r2SCAN predicts that TaNiAu (C2/m) has an average net Bader charge per Ta atom of 1.29 e, an average net Bader charge per Ni atom of -0.50 e and an average net Bader charge per Au atom of -0.79 e.

r2SCAN predicts that NpSiH (Cmcm) has an average net Bader charge per Np atom of 1.46 e, an average net Bader charge per Si atom of -0.86 e and an average net Bader charge per H atom of -0.61 e.

r2SCAN+rVV10 gives TlCuZrTe3 (P21/m) an average net Bader charge per Tl atom of 0.51 e, an average net Bader charge per Cu atom of 0.15 e, an average net Bader charge per Zr atom of 1.77 e and an average net Bader charge per Te atom of -0.81 e.

r2SCAN+rVV10 gives Bi2O2ICl (P4mm) an average net Bader charge per Bi atom of 1.85 e, an average net Bader charge per O atom of -1.24 e, an average net Bader charge per I atom of -0.52 e and an average net Bader charge per Cl atom of -0.71 e.

r2SCAN gives CsAgPbF6 (P312) an average net Bader charge per Cs atom of 0.96 e, an average net Bader charge per Ag atom of 0.80 e, an average net Bader charge per Pb atom of 2.48 e and an average net Bader charge per F atom of -0.71 e.

r2SCAN predicts that InGa3Al (C2/m) has an average net Bader charge per In atom of 0.19 e, an average net Bader charge per Ga atom of -0.29 e and an average net Bader charge per Al atom of 0.69 e.

r2SCAN predicts that Sr2Rh3Ge2 (Pmma) has an average net Bader charge per Sr atom of 1.34 e, an average net Bader charge per Rh atom of -0.71 e and an average net Bader charge per Ge atom of -0.28 e.

r2SCAN predicts that TlMgF5 (C2/c) has an average net Bader charge per Tl atom of 2.01 e, an average net Bader charge per Mg atom of 1.80 e and an average net Bader charge per F atom of -0.76 e.

r2SCAN+rVV10 gives Fr2PtP2 (Cmcm) an average net Bader charge per Fr atom of 0.75 e, an average net Bader charge per Pt atom of -0.45 e and an average net Bader charge per P atom of -0.52 e.

r2SCAN gives KHCO2 (Cmcm) an average net Bader charge per K atom of 0.88 e, an average net Bader charge per H atom of 0.05 e, an average net Bader charge per C atom of 1.69 e and an average net Bader charge per O atom of -1.31 e.

r2SCAN predicts that HfRh8 (I4/mmm) has an average net Bader charge per Hf atom of 1.79 e and an average net Bader charge per Rh atom of -0.22 e.

r2SCAN+rVV10 gives C6H2N2S2 (P-1) an average net Bader charge per C atom of 0.23 e, an average net Bader charge per H atom of 0.18 e, an average net Bader charge per N atom of -1.28 e and an average net Bader charge per S atom of 0.42 e.

r2SCAN gives Mo4MnSiB2 (I4/mcm) an average net Bader charge per Mo atom of 0.52 e, an average net Bader charge per Mn atom of 0.54 e, an average net Bader charge per Si atom of -0.78 e and an average net Bader charge per B atom of -0.92 e.

r2SCAN predicts that Ge3O4 (P42/mbc) has an average net Bader charge per Ge atom of 1.74 e and an average net Bader charge per O atom of -1.31 e.

r2SCAN predicts that LaCoIr (C2/m) has an average net Bader charge per La atom of 1.32 e, an average net Bader charge per Co atom of -0.11 e and an average net Bader charge per Ir atom of -1.21 e.

r2SCAN+rVV10 predicts that KBa2InI6 (R3) has an average net Bader charge per K atom of 0.83 e, an average net Bader charge per Ba atom of 1.52 e, an average net Bader charge per In atom of 0.65 e and an average net Bader charge per I atom of -0.75 e.